Simulation summary

The Al_Hf-Sn_Hf complex in m-hafnium dioxide (charge 0, spin 1/2, about C1 symmetry, nucleus: O with 3 Hf at 2.03 to 2.16 Å, 2.92 Å from the atom with the most spin) was studied in DD-PBE0 on HSE06 geometries (remark: a lower, rearranged state exists), where its Fermi contact hyperfine coupling a_iso of ¹⁷O equals -4.35 MHz, its ¹⁷O anisotropic hfi parameter (A∥ − a)/2 equals -4.83 MHz, its electric quadrupole interaction constant eQV_zz/h of O-17 equals -1.04 MHz and its site spin magnetisation (Voronoi-cell integration) equals 0.026 electrons. Within r2SCAN on HSE06 geometries, the Ni_i defect in alpha-aluminium oxide [No. 167] (charge +3, spin 1/2, about Ci symmetry, nucleus: O with 1 Ni at 1.85 Å and 4 Al at 1.92 to 2.20 Å, 1.85 Å from the atom with the most spin, mean of 2 alike) (remark: in a test radical the isotropic part was over 25% off the all-electron value) is found to have a Fermi contact hyperfine coupling a_iso of ¹⁷O of -10.7 MHz and a ¹⁷O anisotropic hfi parameter (A∥ − a)/2 of -0.86 MHz. Within PBEsol on HSE06 geometries, Al on Zr's site next to N on O's site in monoclinic ZrO2 [P21/c] (charge +3, spin 1/2, on the O site with 3 Zr at a mean 2.09 Å, about C1 symmetry, nucleus: O with 1 N at 1.35 Å and 2 Zr at 2.19 to 2.31 Å, 1.35 Å from the atom with the most spin) is found to have a Fermi contact hyperfine coupling a_iso of ¹⁷O of -5.95 MHz, a ¹⁷O anisotropic hfi parameter (A∥ − a)/2 of -20.6 MHz, an electric quadrupole interaction constant eQV_zz/h of O-17 of -11.8 MHz and a site spin magnetisation (Voronoi-cell integration) of 0.121 electrons.